DFT results

formula  space group  system  theory  remark  result
TiVWFe5Co4  P1  -  DFT-PBEsol  -  average distance between Fe and its 12 nearest neighbours 2.495 angstrom
technetium phosphide Tc<sub>2</sub>P<sub>3</sub>  C2/m  Vac<sub>Tc</sub><sup>0</sup> (6-fold site), P-rich case, periodic cell with 30 atoms  MACE-MPA-0 (machine-learned potential)  -  energy of formation 1.24 eV
BaMgAu intermetallic  P4/nmm  (101) face, thickness t = 15.9 Å  hybrid DFT (HSE06)  -  calculated bandgap energy 0.00 eV
titanium zinc antimonide Ti<sub>10</sub>ZnSb<sub>5</sub>  C2  Ti<sub>Sb</sub><sup>0</sup> (next to 10 Ti), 32-site supercell, all Δμ = 0 relative to the elemental phases  PET-MAD-S 1.6 (machine-learned potential)  -  energy of formation 2.17 eV
MgFe3C  Pm-3m  neutral Fe vacancy, 35-atom cell  DFT-PBEsol  -  DOS near E<sub>F</sub> (about ±0.4 eV) 0.882 states/eV per atom; degree of spin polarisation around E<sub>F</sub> -50.65 %; net spin magnetic moment per cell 26.66 Bohr magnetons; highest spin moment of any atom 1.563 Bohr magnetons
lead mercury telluride PbHg<sub>3</sub>Te<sub>4</sub>  P-43m  In<sub>Pb</sub>, 1-in-4 replacement  DFT-PBEsol  doubtful  substitutional energy -0.58 eV
YCo<sub>2</sub>Ga<sub>2</sub> intermetallic  I4/mmm  -  DFT (r2SCAN)  -  formation energy from the elements -0.37 eV/atom
Pt<sub>5</sub>Cu<sub>2</sub>Ga intermetallic  Pbam  (100) face, thickness t = 8.1 Å  r2SCAN+SOC  -  vacuum work function 4.99 eV
Fe<sub>2</sub>Pd<sub>6</sub>Ag intermetallic  -  (001)-cut slab, thickness ≈ 8 Å, indices referred to the ordered cell, Mn substituted for the outermost Fe  PBEsol+DMFT  -  largest paramagnetic-state d-shell local moment at long times 4.298 Bohr magnetons; instantaneous d-shell moment (maximum over sites) 4.353 Bohr magnetons
Ga<sub>8</sub>N<sub>3</sub>P<sub>3</sub>Sb<sub>2</sub>  Cm  Fe<sub>Ga</sub> (site 3 of 8), 6.25% Fe substitution  DFT (r2SCAN)  -  DOS near E<sub>F</sub> (about ±0.4 eV) 0.094 states/eV per atom; degree of spin polarisation around E<sub>F</sub> -12.31 %; net spin magnetic moment per cell 3.93 Bohr magnetons; highest spin moment of any atom 3.231 Bohr magnetons
calcium palladium gallium germanide Ca<sub>3</sub>PdGa<sub>3</sub>Ge<sub>2</sub>  P-62m  (10-10) face, thickness t = 6.0 Å  DFT (r2SCAN)  -  mean nearest-neighbour (NN) spacing 2.773 angstrom; separation of the film's two opposite outermost atomic planes 5.113 angstrom; shortest nearest-neighbor distance 2.676 angstrom
SnPo(110)  F-43m  thickness t = 10.2 Å  DFT (r2SCAN)  -  electron affinity 4.21 eV
RbNiC2N2Cl  I4/mmm  neutral C-on-Cl antisite, 28-atom cell, from the pure elements  DFT (r2SCAN)  -  energy of formation 8.19 eV
Pt<sub>3</sub>Cu<sub>4</sub> intermetallic  I4/mmm  (001) face, thickness t = 12.1 Å  hybrid DFT (HSE06)  -  vacuum work function 5.70 eV
3R-TaSe2  R3m  Bi substituting for Ta, 11.1% Bi  DFT (LDA)  -  DOS near E<sub>F</sub> (about ±0.4 eV) 0.582 states/eV per atom
LaYAl<sub>2</sub> intermetallic  P4/mmm  (110) face, thickness t = 10.3 Å  DFT-PBEsol  -  DOS near E<sub>F</sub> (about ±0.2 eV) 0.634 states/eV per atom
Ta<sub>5</sub>NbMo<sub>6</sub> intermetallic  Immm  (001) face, thickness t = 13.5 Å  r2SCAN+SOC  -  calculated bandgap energy 0.00 eV
GaB<sub>4</sub>P<sub>4</sub>Sb  I-4  Vac<sub>Sb</sub><sup>0</sup>, 40-atom supercell  r2SCAN+D3(BJ)  -  calculated maximum bandgap in the neighbourhood of the Fermi energy 0.233 eV; calculated electronic gap between occupied and empty levels 0.000 eV
hafnium zirconium titanium nitride Hf<sub>3</sub>Zr<sub>3</sub>TiN<sub>8</sub>  R-3m  C<sub>i</sub><sup>0</sup>, 60-site supercell, all Δμ = 0 relative to the elemental phases  r2SCAN+SOC  doubtful: it includes the strain energy of another functional's geometry  energy of formation 3.60 eV
rubidium lithium chromium bromide Rb<sub>2</sub>LiCrBr<sub>6</sub>  P-3m1  -  hybrid DFT (HSE06)  -  a 7.485 angstrom; c-axis lattice parameter 6.487 angstrom; mass per unit volume 3.742 g/cm^3; mean nearest-neighbour (NN) spacing 2.763 angstrom; shortest nearest-neighbor distance 2.520 angstrom
CdInGaSe<sub>2</sub>Te<sub>2</sub>  C2  Ga<sub>In</sub><sup>0</sup>, 35-site supercell, all Δμ = 0 relative to the elemental phases  DFT (LDA)  doubtful: it includes the strain energy of another functional's geometry  energy of formation 0.13 eV
VMoSi  P-62m  (10-10) surface, 17.2 Å film  DFT-PBEsol  -  surface energy 2.79 J/m²
TiPt<sub>2</sub>Cu intermetallic  P4/mmm  -  EAM (force field)  without LO-TO splitting  top zone-centre optical mode 261 cm⁻¹
potassium lanthanum rhenium nitride K<sub>2</sub>LaReN<sub>4</sub>  I-4  (100) face, thickness t = 15.2 Å  optPBE-vdW  doubtful: it includes the strain energy of another functional's geometry  surface energy 0.40 J/m²